Simulation summary

amorphous InGaZnO$_{4}$ (a-InGaZnO$_{4}$), O atom (bonded to 1 In, 1 Ga and 1 Zn at 1.83 to 2.18 Å), defect-free quenched configuration #2
functional: r²SCAN with semicore states
remark: such values missed their lab check; a learned potential made the glass
quadrupole coupling C_Q of ¹⁷O: 3.86 MHz